1. tetragonal ErTiSi (P4/nmm, tetragonal), (100) surface, 4.0 Å film: PET-OMat-S (machine-learned potential) surface energy 1.45 J/m2
2. rhombohedral zinc germanium dinitride (R3m, rhombohedral), (11-20) surface, 8.0 Å film: DFT-PBEsol surface energy 1.36 J/m2
3. monoclinic TiPd2Au4 (C2/m, monoclinic), (100) surface, 13.5 Å film: DFT (r2SCAN) surface energy 1.44 J/m2
4. trigonal CaAg2S2 (P-3m1, trigonal), (11-20) surface, 6.2 Å film: DFT-PBEsol surface energy 0.69 J/m2
5. InGaP2 (R-3m), (11-20) surface, 9.9 Å film: DFT-PBEsol surface energy 0.73 J/m2
6. tetragonal Sc5CoGa4 (P4/mmm, tetragonal), (110) surface, 4.5 Å film: DFT (r2SCAN) surface energy 1.34 J/m2
7. orthorhombic Bi2InSbTe6 (Imm2, orthorhombic), (010) surface, 6.3 Å film: DFT-PBEsol surface energy 0.20 J/m2
8. tetragonal Ta3WRu2 (P4/mmm, tetragonal), (101) surface, 6.0 Å film: r²SCAN+SOC (remark: doubtful: it includes the strain energy of another functional's geometry) surface energy 3.33 J/m2
9. orthorhombic ZrIr (Cmcm, orthorhombic), (001) surface, 6.5 Å film: DFT (LDA) (remark: doubtful: it includes the strain energy of another functional's geometry) surface energy 2.61 J/m2
10. monoclinic Co3PtNi2 (C2/m, monoclinic), (100) surface, 11.4 Å film: DFT-PBEsol surface energy 2.46 J/m2
11. tetragonal MnFe2Ni3 (P4/mmm, tetragonal), (101) surface, 9.5 Å film: PET-OMat-S (machine-learned potential) surface energy 2.37 J/m2
12. ScHfNi (Pnma), (001) surface, 11.4 Å film: r²SCAN+rVV10 surface energy 2.03 J/m2
13. orthorhombic dilithium metasilicate (Cmc2_1, orthorhombic), (110) surface, 4.7 Å film: SevenNet-0 (machine-learned potential) surface energy 0.93 J/m2
14. tetragonal Ga2GeSe (I-42d, tetragonal), (110) surface, 8.1 Å film: vdW-DF-cx (remark: doubtful: it includes the strain energy of another functional's geometry) surface energy 0.68 J/m2
15. orthorhombic TiV3 (Cmcm, orthorhombic), (001) surface, 8.4 Å film: DFT (r2SCAN) surface energy 2.29 J/m2
16. tetragonal gadolinium chromate(V) (I4_1/amd, tetragonal), (110) surface, 7.6 Å film: DFT-PBEsol surface energy 0.70 J/m2
17. tetragonal ordered Ta0.125Nb0.875 (I4/mmm, tetragonal), (100) surface, 4.6 Å film: r²SCAN+SOC (remark: doubtful: it includes the strain energy of another functional's geometry) surface energy 2.29 J/m2
18. rhombohedral SrCeN2 (R-3m, rhombohedral), (11-20) surface, 10.8 Å film: r²SCAN+D3(BJ) surface energy 1.52 J/m2
19. trigonal SrBeAsH (P3m1, trigonal), (11-20) surface, 9.9 Å film: DFT (r2SCAN) surface energy 0.82 J/m2
20. monoclinic TiMnO4 (P2/c, monoclinic), (001) surface, 4.9 Å film: HISS (remark: not the ground state; doubtful: it includes the strain energy of another functional's geometry) surface energy 1.32 J/m2
21. Sc2ZrN3 (P-3m1), (10-10) surface, 11.0 Å film: PET-OMat-S (machine-learned potential) surface energy 2.46 J/m2
22. orthorhombic BaIrP (Cmce, orthorhombic), (001) surface, 11.5 Å film: DFT (r2SCAN) surface energy 1.41 J/m2
23. tetragonal CoSn4 (I4_1/acd, tetragonal), (001) surface, 5.8 Å film: MACE-MPA-0 (machine-learned potential) surface energy 0.44 J/m2
24. hexagonal V2FePt6 (P-62m, hexagonal), (10-10) surface, 6.4 Å film: r²SCAN+rVV10 (remark: not the ground state; doubtful: it includes the strain energy of another functional's geometry) surface energy 2.52 J/m2
25. rhombohedral NaYSSe (R3m, rhombohedral), (11-20) surface, 8.0 Å film: MACE-MPA-0 (machine-learned potential) surface energy 0.70 J/m2
26. rhombohedral HgGaSbTe (R3m, rhombohedral), (11-20) surface, 4.4 Å film: N12-SX (remark: doubtful: it includes the strain energy of another functional's geometry) surface energy 0.20 J/m2
27. monoclinic Cu2HfSSe2 (C2/m, monoclinic), (001) surface, 13.3 Å film: HISS (remark: doubtful: it includes the strain energy of another functional's geometry) surface energy 0.31 J/m2
28. orthorhombic LaFeSi2 (Cmcm, orthorhombic), (100) surface, 8.2 Å film: optB88-vdW (remark: doubtful: it includes the strain energy of another functional's geometry) surface energy 1.79 J/m2
29. PtBi2 (Pnnm), (001) surface, 10.4 Å film: hybrid DFT (HSE06) (remark: doubtful: it includes the strain energy of another functional's geometry) surface energy 0.82 J/m2
30. Zr3CoAl3Sn2 (P-62m), (10-10) surface, 12.1 Å film: HSEsol (remark: doubtful: it includes the strain energy of another functional's geometry) surface energy 1.37 J/m2
31. tetragonal Hf4TiN4 (I4/m, tetragonal), (001) surface, 9.0 Å film: DFT-PBEsol surface energy 1.75 J/m2
32. In5As2Sb3 (C2/m), (110) surface, 7.8 Å film: hybrid DFT (HSE06) (remark: doubtful: it includes the strain energy of another functional's geometry) surface energy 0.24 J/m2